Calculated properties

Crystal & Symmetry & System & Theory & Remark & DOS near E$_{F}$ (about ±0.2 eV) [states/eV per atom] & Spin polarization near E$_{F}$ [%] & Maximum local spin moment [μB] \\
\hline
AcFeO6Br & P312 & on the lattice of AcFeO6I & rSCAN & doubtful & 0.440 & -11.77 & 2.571 \\